DFT results

PBEsol run on HfZr4MoN6 (Pm) finished: density of states within about 0.4 eV of the Fermi level = 0.383 states/eV per atom
optB88-vdW run on Pt2Ge (No. 157) finished: density of states within about 0.4 eV of the Fermi level = 0.222 states/eV per atom
v2-sregTM run on SnGe3C2 (P3m1), neutral Ge vacancy (site 1 of 3), 24-atom cell finished: density of states within about 0.4 eV of the Fermi level = 0.213 states/eV per atom
GAM run on FeCoPt (No. 63) finished: density of states within about 0.4 eV of the Fermi level = 0.677 states/eV per atom, spin polarisation near the Fermi level = -60.11 %, largest spin moment on one atom = 3.019 μB
r2SCAN-L run on rhombohedral perovskite LaNiO3 (remark: doubtful) finished: density of states within about 0.4 eV of the Fermi level = 0.206 states/eV per atom, largest spin moment on one atom = 0.749 μB
r2SCAN+D3(BJ)-ATM run on Ti4InC2P (No. 187) finished: density of states within about 0.4 eV of the Fermi level = 0.457 states/eV per atom
BLYP run on ZrCoGe (P4/nmm) finished: density of states within about 0.4 eV of the Fermi level = 0.774 states/eV per atom
LDA run on Fe5Al3 (No. 229), neutral Fe-site vacancy (VFe) (next to 8 Fe), simulation box of 32 atoms finished: density of states within about 0.4 eV of the Fermi level = 1.073 states/eV per atom, spin polarisation near the Fermi level = -32.30 %, net spin moment of the cell = 25.48 μB, largest spin moment on one atom = 2.319 μB
r2SCAN+SOC run on Sn5TeSe5 (No. 2), neutral Se antisite on the Sn site (SeSn) (site 1 of 3), simulation box of 33 atoms finished: density of states within about 0.4 eV of the Fermi level = 0.375 states/eV per atom
r²SCAN run on V6RhSi (No. 200), Ga dopant on a Si site (Ga_Si), 1 out of 4 finished: density of states within about 0.4 eV of the Fermi level = 1.040 states/eV per atom
r2SCAN+SOC run on Zr8C4O3 (No. 12), neutral C-site vacancy (VC) (site 1 of 3), simulation box of 30 atoms finished: density of states within about 0.4 eV of the Fermi level = 0.417 states/eV per atom
PBEsol run on RuCu3Zn4 (No. 123), Al dopant on a Zn site (AlZn), 1 out of 16 finished: density of states within about 0.4 eV of the Fermi level = 0.388 states/eV per atom
PBEsol run on Ba2La6Te3S5 (No. 44) finished: density of states within about 0.4 eV of the Fermi level = 0.520 states/eV per atom, energy of mixing from BaLa3Te4 and BaLa3S4 in the Cmmm structure = 110.8 meV/atom
r²SCAN run on Zr4N3 (I4/mmm), neutral C interstitial, 35-atom cell finished: density of states within about 0.4 eV of the Fermi level = 0.394 states/eV per atom
PBEsol run on Hf2Pt8AlNi5 (No. 8), middle pair finished: density of states within about 0.4 eV of the Fermi level = 1.004 states/eV per atom, spin polarisation near the Fermi level = -11.72 %, net spin moment of the cell = 1.729 μB, largest spin moment on one atom = 0.331 μB
r2SCAN+D3(BJ) run on MgAg3Ga3 (No. 148) finished: density of states within about 0.4 eV of the Fermi level = 0.227 states/eV per atom
HSE12 run on AuCu5Ga2 (No. 139) finished: density of states within about 0.4 eV of the Fermi level = 0.222 states/eV per atom
r²SCAN run on Y2Pt3AlSi4 (No. 115), Lu dopant on an Y site (LuY), 1 out of 8 finished: density of states within about 0.4 eV of the Fermi level = 0.253 states/eV per atom
r²SCAN run on ThSiSe (No. 139), In dopant on a Si site (InSi), 1 out of 10 (remark: doubtful) finished: density of states within about 0.4 eV of the Fermi level = 0.256 states/eV per atom
r²SCAN run on RuNiCu9Al (No. 156), neutral Cu-site vacancy (VCu) (next to 3 Al, 10 Cu and 1 Ru), simulation box of 36 atoms finished: density of states within about 0.4 eV of the Fermi level = 0.640 states/eV per atom
r²SCAN run on Nb2Mo6C3N5 (No. 156), W dopant on a Mo site (WMo) (site 2 of 6), dopant: W, 5.56% finished: density of states within about 0.4 eV of the Fermi level = 0.322 states/eV per atom
HSE12 run on Ba2SrTaO6 (P21/c), Na substituting for Sr, 1 in 4 finished: density of states within about 0.4 eV of the Fermi level = 0.461 states/eV per atom
LDA run on Mg6Pd5Sn (No. 12), neutral N interstitial defect (N_i), simulation box of 24 atoms finished: density of states within about 0.4 eV of the Fermi level = 0.316 states/eV per atom
HSE06 run on Sc2Au3In (No. 164), neutral Au-site vacancy (VAu) (next to 6 Au, 3 In and 5 Sc), simulation box of 36 atoms finished: density of states within about 0.4 eV of the Fermi level = 0.403 states/eV per atom